1. gallium nitride GaN, V_N-Ge_Ga pair, charge +1, spin 1/2, about C3v symmetry, nucleus: Ga with 4 N at 1.94 to 1.97 Å, 3.18 Å from the atom with the most spin, mean of 6 alike: r2SCAN on HSE06 geometries ⁶⁹Ga quadrupole coupling constant 7.98 MHz, Voronoi spin population of the atom 0.000 electrons
2. monoclinic Ga2O3, Hf_Ga-Ca_Ga pair, charge +1, spin 1/2, on the Ga site with 6 O at a mean 2.00 Å and the Ga site with 6 O at a mean 2.00 Å, about C1 symmetry, nucleus: Ga with 6 O at 1.93 to 2.07 Å, 2.07 Å from the atom with the most spin: DD-PBE0 on HSE06 geometries ⁶⁹Ga quadrupole coupling constant 15.2 MHz, Voronoi spin population of the atom -0.005 electrons
3. 4H-SiC [P6_3mc, No. 186], F_i-Ga_Si pair, 4H polytype, charge -1, spin 1/2, on the hexagonal site of Si, about C1 symmetry, nucleus: Ga with 3 C at 1.93 to 2.00 Å and 1 F at 1.95 Å, part of the defect, 2.51 Å from the atom with the most spin: PBEsol on HSE06 geometries (remark: this charge is never the stable one) ⁶⁹Ga quadrupole coupling constant 80.3 MHz, Voronoi spin population of the atom 0.044 electrons
4. monoclinic indium gallium zinc oxide InGaZnO4 [P2/m, No. 10], F_i-Li_Zn pair, Ga and Zn ordered in rows, charge -1, spin 1/2, about C1 symmetry, nucleus: Ga with 1 F at 1.87 Å and 5 O at 1.90 to 2.14 Å, 2.14 Å from the atom with the most spin: DD-PBE0 on HSE06 geometries ⁶⁹Ga quadrupole coupling constant -25.7 MHz, Voronoi spin population of the atom -0.003 electrons